amorphous SiO$_2$ surface model (OH coverage = 4.1 nm⁻²), band of the antisymmetric C-H stretch of CH3 bonded to N (mixed with the antisymmetric C-H stretch of CH3 bonded to Si; the higher in wavenumber of 2 such; 2 modes per cell) at the reacting site after the step O-H* + SiMe3(NMe2) → O-SiMe2(NMe2)* + CH4, 1.5 nm² cell
functional: r2SCAN+rVV10
remark: one small patch, and a learned potential made the glass; noisy force constants; the product may have lower forms
Cartesian force constant between the bond's two atoms (along the bond): 30.3 eV/Å²
share of the named motion in the band: 74 %